First-principles data

Crystal	Functional	Separation of the two highest valence bands in the VBM spin channel [eV]
perovskite InCrO$_{3}$	r²SCAN+U	0.04